Calculated properties

DFT-r2SCAN predicts that the titanium gallium carbide Ti₂GaC (space group R3m) has a distance between the nearest titanium and carbon atoms of 2.09 Å and a distance between the nearest titanium and gallium atoms of 2.84 Å.